| Formula | Symmetry | System | Theory | Remark | Substitution energy [eV] |
|---|---|---|---|---|---|
| AlB2-type MgB2 | - | Nb_Mg center, 1 in every 8 substituted | GGA-PBEsol | - | -1.7 |
| In4N2PAs | P3m1 | Ge_P center, 1 in every 4 substituted | PET-MAD-S 1.6 (machine-learned potential) | - | 1.6 |
| Ca3Pd9B2Sn | P-3m1 | Zr_Ca center (12-fold site), 1 in every 6 substituted | GGA-PBEsol | - | -0.3 |
| Ti6CSb | R-3 | Ge_Sb center, 1 in every 4 substituted | GGA-PBEsol | - | 0.1 |
| TiTa6W | Pm-3 | Hf_Ti center, 1 in every 4 substituted | r2SCAN+rVV10 | - | 0.4 |
| TiTaIr2 | P4/mmm | Nb_Ta center, 1 in every 8 substituted | LDA | doubtful: it includes the strain energy of another functional's geometry | 0.1 |
| Ta3Sn | Pm-3n | Au_Sn center, 1 in every 8 substituted | optB88-vdW | doubtful: it includes the strain energy of another functional's geometry | -0.4 |
| Rb2Cu2TiS4 | P4_2/mcm | Hg_Cu center, 1 in every 8 substituted | HSE | doubtful: it includes the strain energy of another functional's geometry | 2.4 |
| SrTiP2O8 | C2/c | Si_P center, 1 in every 8 substituted | GGA-PBEsol | - | 1.5 |
| Cs3SO4F | P-43m | Cl_F center, 1 in every 4 substituted | mBEEF | doubtful: it includes the strain energy of another functional's geometry | 2.0 |
| VWCr2 | P4/mmm | Ta_W center, 1 in every 8 substituted | OFR2 | doubtful: it includes the strain energy of another functional's geometry | 0.1 |
| ordered CdS0.25Se0.5Te0.25 | Pma2 | Al_Cd center (next to 1 S, 1 Se and 2 Te), 1 in every 16 substituted | PET-OMAD-S (machine-learned potential) | - | -0.3 |